{"formula": "orthorhombic GaLaO3", "case": "F(O) defect", "xc": "a hydrogen-like model (on r²SCAN's band mass)", "remark": "a hydrogen-like estimate", "E_C − E_D of the dopant (HSE06) [eV]": 0.01, "HSE06 depth of the defect's deepest level from the nearer band edge [eV]": 0.01}